DFT results

Q: What does HSE give for an N vacancy near the interface of SiO2 on GaN(1-100) (0.5 Å into the GaN from interface 1, at a site bonded to 3 Ga + 1 Si) (remark: one site in one model)?
A: The net spin moment of the cell at charge -1 is 0.00 μ_B and the shortest distance between Ga atoms on opposite sides of the vacancy, charge state -1 is 2.51 Å.

Q: What does HSE give for interstitial O near the SiO2/4H-SiC interfaces on both polar faces (2.0 Å into the amorphous SiO2 from interface 2, the C face, (000-1), of 4H-SiC against SiO2, bonded to 1 O + 1 Si at charge 0, bonded to 2 Si at charge -2) (remark: one site in one model)?
A: The net spin moment of the cell at charge 0 is 0.00 μ_B, the shortest interatomic distance from the O atom to a bonded neighbor, O, charge state 0 is 1.449 Å and the IAO partial charge on O (charge state 0) is -0.46 e.

Task: estimate the HSE result for oxygen vacancy with incorporated sulfur near the interface between amorphous Al2O3 and the amorphous InGa3Zn2O8 beneath it (0.7 Å from interface 1 on the amorphous Al2O3 side) (remark: one site in one model; the passivant doesn't stay bonded at the defect; its depth differs with its charge).
Answer: net spin moment of the cell at charge +5 1 μ_B, shortest bond length of the S atom, to O, charge state +5 1.489 Å, IAO partial charge on S (charge state +5) 1.24 e and Hirshfeld spin population of the most spin-polarized atom, S, charge state +5 0.49 μ_B

Q: What does HSE give for N_O defect near the interface between amorphous Al2O3 and the amorphous In3GaZn2O8 beneath it (mixed Ga/Zn coordination (2 Ga, 1 Zn), 2.4 Å inside a-In3GaZn2O8 from interface 1) (remark: one site in one model)?
A: The net spin moment of the cell at charge -1 is 0.00 μ_B, the shortest bond length of the N atom, to Ga, charge state -1 is 1.842 Å and the IAO partial charge on N (charge state -1) is -1.07 e.